NdIr4B4 [P42/n]; r²SCAN; mean Bader charge (Nd) 1.76 e; mean Bader charge (Ir) -0.59 e; mean Bader charge (B) 0.15 e
Ca$_{4}$MnN$_{4}$ (calcium manganese nitride) [P$\bar{1}$, No. 2]; r2SCAN shifted to the HSE06 gap; refractive index at 589 nm (at 54° from b) 2.64; refractive index at 589 nm (at 34° from c) 3.10; refractive index at 589 nm (at 56° from b) 3.31
Ag2NiMn2S6 [C2/m]; r²SCAN; energy above hull 39 meV/atom; cohesive energy 3.68 eV/atom; density 4.39 g/cm³
HfTl$_{2}$Si$_{3}$O$_{9}$ [P6$_{3}$/m, No. 176]; r²SCAN; nearest neighbours (Si–O) 1.60 Å; nearest neighbours (Hf–O) 2.07 Å; nearest neighbours (Tl–O) 2.90 Å
CuZrS3 [P21/m]; r2SCAN shifted to the HSE06 gap; refractive index at 589 nm (along b) 2.57; refractive index at 589 nm (at 40° from a) 2.85; refractive index at 589 nm (at 31° from c) 3.60
Ce3Si2 [P4/mbm]; r²SCAN; field gradient Vzz (Si) 2.28 ×10²¹ V/m²; field gradient's asymmetry (Si) 0.28
SrCoIrP$_{2}$ (strontium cobalt iridium phosphide) [I$\bar{4}$m2, No. 119]; r²SCAN; volume 18 Å³ per atom
Bi$_{2}$Pt$_{2}$O$_{7}$ (bismuth platinum oxide) [Fd$\bar{3}$m, No. 227]; r2SCAN with spin–orbit coupling; valence split off energy 0.38 eV; valence spin splitting 0.00 meV; valence spin splitting coefficient α 0.00 eV Å; conduction spin splitting 0.00 meV; conduction spin splitting coefficient α 0.00 eV Å
Y$_{4}$SbS$_{3}$ [Cmmm, No. 65]; r²SCAN; formation energy -2.0 eV per atom
intermetallic Ba$_{12}$Pt$_{5}$Au [C2/m, No. 12]; r2SCAN+rVV10; mean Bader charge (Ba) 0.86 e; mean Bader charge (Pt) -1.77 e; mean Bader charge (Au) -1.49 e
Ba$_{3}$Pt$_{2}$Sb$_{3}$ (barium platinum antimonide) [Cmcm, No. 63]; r2SCAN+rVV10; resistivity times mean free path along worst axis 802 ×10⁻¹⁶ Ω m²
intermetallic La$_{8}$FeIn$_{2}$ [C2/m, No. 12]; r²SCAN; field gradient Vzz (Fe) 6.66 ×10²¹ V/m²; field gradient's asymmetry (Fe) 0.21; field gradient Vzz (In) 5.20 ×10²¹ V/m²; field gradient's asymmetry (In) 0.84; quadrupole coupling size (In) 97.1 MHz; highest NQR line (In) 15.2 MHz
Dy3Pt2Ga9 [Immm]; r²SCAN (remark: metallic, and in good metals electrons carry most of the heat); bulk over shear modulus 1.67; longitudinal sound speed 4.29 km/s; transverse sound speed 2.48 km/s; mean sound speed 2.75 km/s; Debye temperature 312 K; minimum lattice thermal conductivity 0.75 W/(m K)
NbCuIn [I4mm]; r²SCAN; states at the Fermi level per eV per atom of its element (Nb 4d) 0.79; states at the Fermi level per eV per atom of its element (Cu 3d) 0.073; states at the Fermi level per eV per atom of its element (In 5s) 0.013; states at the Fermi level per eV per atom of its element (In 5p) 0.12
ordered CaSe$_{0.25}$S$_{0.75}$ [P2/c, No. 13]; r²SCAN; volume 24 Å³ per atom
YZn$_{2}$Ge (yttrium zinc germanide) [P4/mmm, No. 123]; r²SCAN; permittivity at 633 nm (ε1) -14; permittivity at 633 nm (ε2) 31